With rev-vdW-DF2, we obtain for Zr(CH2)(CH3) adsorbed on Si-terminated ZrSi2(021) (axes c < a < b) a shortest bond from adsorbate Zr to surface Si of 2.58 Å, a shortest bond from adsorbate Zr to surface Zr of 3.34 Å, a shortest bond from adsorbate C to surface Si of 1.89 Å, a shortest bond from adsorbate C to surface Zr of 2.54 Å, a shortest bond from adsorbate H to surface Zr of 2.31 Å and a longest Zr-C bond length within the adsorbate of 2.28 Å.